Simulation summary

[PBEsol] Li7NaO4 (#215): static dielectric constant κ = 8.8
[r2SCAN] NaLiTa2O6 (R3): static dielectric constant κ = 16.6
[PBEsol] Zn3CdTe4 (P-43m) (remark: doubtful): static dielectric constant κ = 11.8
[PBEsol] AuAgK4P2 (#12) (remark: doubtful): static dielectric constant κ = 12.6